First-principles data

At the r²SCAN level, the (010) surface of Ni₂Sr₂As₂N (C2/m) (5.9 Å film) shows a mean density of states in a window of roughly ±0.2 eV centred on EF of 0.645 states/eV per atom.

At the r2SCAN+rVV10 level, MnTlCs₂Cl₆ (Fm3̄m) shows a net magnetization of 0.40 μB/atom.

At the RS-DDH+SOC level, a neutral Mg-on-Cd antisite defect (Mg_Cd) (site 3 of 5) in Cd₅MgS₂Te₄ (P1) (24-atom cell) shows a computed largest gap near EF of 1.171 eV and a computed HOMO-LUMO gap of 1.171 eV.

According to HSE, the (100) surface of SrCuNiF6 (C2) (8.1 Å film) has an E_vac − E_VBM of 8.39 eV.